First-principles data

Calculations on Hf2CoRhAs2 (space group Pm) with r2SCAN shifted to the HSE06 gap yield a b-axis refractive index at 589 nm of 4.67, an index of refraction for a-polarized light (589 nm) of 4.68 and a refractive index along c* at a wavelength of 589 nm of 4.75.